Calculated properties

Calculations on a bilayer of α-In2Se3-type In2S3 (fourfold side down) on α-In2Se3-type In2S3 (fourfold side up) midway between AcBbA BcCaB and AcBbA CaAbC stacking (out-of-plane pressure of 1 GPa, stacking labeled bottom to top, anions in uppercase) with optB86b-vdW (remark: not checked against measurements; a layer's own planes slip at some shifts, so it may keep its form only by symmetry) yield an energy (enthalpy) relative to AcBbA BcCaB stacking of 31.34 meV per unit cell and a vertical separation between the closest atomic planes of neighboring layers of 2.918 Å.